First-principles data

At the PBEsol level, Si: the Si(001) surface with 1 B, 1 Cl and 2 Si added, structure f07881 shows a net change in energy since the start of -0.65 eV.